{"formula": "reaction Si3H8* → SiH3SiH2SiH2* + H* on Si-terminated PtSi(011) (axes b < a < c) precovered with 5.1 F per nm²", "case": "slab area 1.58 × 10⁻¹⁴ cm² per cell", "xc": "optB88-vdW//rev-vdW-DF2", "remark": "the same calculation in rev-vdW-DF2 missed its lab check on clean surfaces' barriers", "activation energy of the reverse reaction from the separately adsorbed products [eV]": 0.35}
{"formula": "Rh(211) surface reaction Rh(cyclo[CCH2CH2CHCHCH2CH2CH])* → Rh* + cyclo[CCH2CH2CHCHCH2CH2CH]* in the presence of 15.0 O per nm²", "case": "slab area 1.07 × 10⁻¹⁴ cm² per cell", "xc": "optB88-vdW//rev-vdW-DF2", "remark": "the same calculation in rev-vdW-DF2 missed its lab check on clean surfaces' barriers; the surface itself rearranges; the layer rearranges into a higher form than its reference, and a lower one may exist; the search may have missed a lower arrangement of the layer; a lower path may have been missed; only an estimate, as no saddle converged", "activation energy of the reverse reaction from the separately adsorbed products [eV]": 0.91}
{"formula": "the reaction SiHCl3* → SiHCl2* + Cl* on Co/Si-terminated CoSi(100) precovered with 4.3 PF3 per nm²", "case": "1.17 nm² cell", "xc": "optB88-vdW//rev-vdW-DF2", "remark": "the same calculation in rev-vdW-DF2 missed its lab check on clean surfaces' barriers; the saddle has no imaginary mode on a rigid slab; an earlier saddle may be higher", "activation energy of the reverse reaction from the separately adsorbed products [eV]": 1.76, "transition-state energy relative to the gas-phase reactant [eV]": 0.57}
{"formula": "HCHO(ads) → HCO(ads) + H(ads) on Ru(0001) at a CH2CHCH2 precoverage of 2.9 nm⁻²", "case": "slab area 1.02 × 10⁻¹⁴ cm² per cell", "xc": "rev-vdW-DF2", "remark": "this method missed its lab check on clean surfaces' barriers; an adsorbed state may be short-lived", "activation energy of the reverse reaction from the separately adsorbed products [eV]": 0.54}
{"formula": "reaction Si3H8* → SiH3SiHSiH3* + H* on Ni/Si-terminated NiSi(111) with 1.9 dmap (1-dimethylamino-2-propoxide) per nm² preadsorbed", "case": "1.54 nm² cell, dmap: 1-dimethylamino-2-propoxide", "xc": "optB88-vdW//rev-vdW-DF2", "remark": "the same calculation in rev-vdW-DF2 missed its lab check on clean surfaces' barriers; the layer rearranges into a lower form than its reference; the layer has a lower arrangement that the search missed", "activation energy of the reverse reaction from the separately adsorbed products [eV]": 1.08}
{"formula": "reaction Si3H8* → SiH3SiH2SiH2* + H* on Si-terminated MnP-type RhSi(011) (axes b < a < c) precovered with 4.4 CH2CHCH2 per nm²", "case": "slab area 1.58 × 10⁻¹⁴ cm² per cell", "xc": "rev-vdW-DF2", "remark": "this method missed its lab check on clean surfaces' barriers; a bond is so stretched that an adsorbate may be little more than its pieces; the layer rearranges into a higher form than its reference, and a lower one may exist", "activation energy of the reverse reaction from the separately adsorbed products [eV]": 2.94}
{"formula": "CH3OH(ads) → CH2OH(ads) + H(ads) on Ir(211) at a CO precoverage of 9.1 nm⁻²", "case": "slab area 1.09 × 10⁻¹⁴ cm² per cell", "xc": "optB88-vdW//rev-vdW-DF2", "remark": "the same calculation in rev-vdW-DF2 missed its lab check on clean surfaces' barriers; the layer rearranges into a higher form than its reference, and a lower one may exist", "activation energy of the reverse reaction from the separately adsorbed products [eV]": 0.68}
{"formula": "reaction SiH2I2* → SiH2I* + I* on Si-terminated IrSi(011) (axes b < a < c) precovered with 2.5 CH2CHCH2 per nm²", "case": "slab area 1.57 × 10⁻¹⁴ cm² per cell", "xc": "optB88-vdW//rev-vdW-DF2", "remark": "the same calculation in rev-vdW-DF2 missed its lab check on clean surfaces' barriers; the saddle is mainly another motion than the bond's breaking", "activation energy of the reverse reaction from the separately adsorbed products [eV]": 2.65}
{"formula": "the reaction Si2H6* → 2 SiH3* on Si-terminated tetragonal MoSi2(112) precovered with 19.4 Mo per nm²", "case": "1.24 nm² cell", "xc": "r2SCAN+rVV10//rev-vdW-DF2", "remark": "the same calculation in rev-vdW-DF2 missed its lab check on clean surfaces' barriers; the surface itself rearranges; an adsorbed state may be short-lived; the layer rearranges into a lower form than its reference; the path may rise further; only an estimate, as no saddle converged; further bonds break past the saddle", "activation energy of the reverse reaction from the separately adsorbed products [eV]": 2.70}
{"formula": "the reaction SiHCl3* → SiHCl2* + Cl* on Ni-terminated δ-Ni2Si(100) (axes b < a < c) precovered with 2.9 CH2CHCH2 per nm²", "case": "1.05 nm² cell", "xc": "RPBE//rev-vdW-DF2", "remark": "the barrier may be too high, as the path starts above the reactants' lowest state; the layer rearranges into a higher form than its reference, and a lower one may exist", "activation energy of the reverse reaction from the separately adsorbed products [eV]": 0.85, "transition-state energy relative to the gas-phase reactant [eV]": 1.25, "transition-state energy relative to that on the clean surface, both referenced to the gas phase [eV]": 1.57}
{"formula": "the reaction C6H6* → cyclo[CCHCHCHCHCH]* + H* on Si-terminated Mo3Si(110) precovered with 17.7 Si per nm²", "case": "1.35 nm² cell", "xc": "rev-vdW-DF2", "remark": "this method missed its lab check on clean surfaces' barriers; the surface itself rearranges; the layer rearranges into a lower form than its reference; the search may have missed a lower arrangement of the layer", "activation energy of the reverse reaction from the separately adsorbed products [eV]": 1.19}
{"formula": "cleavage of WCl6* into WCl5* + Cl* on a tetragonal WSi2(112) slab terminated by Si and pre-covered by 4.8 CH3 per nm²", "case": "slab area 1.24 × 10⁻¹⁴ cm² per cell", "xc": "rev-vdW-DF2", "remark": "this method missed its lab check on clean surfaces' barriers; an adsorbed state may be short-lived; the barrier may be too high, as the path starts above the reactants' lowest state; the layer rearranges into a higher form than its reference, and a lower one may exist", "activation energy of the reverse reaction from the separately adsorbed products [eV]": 0.41}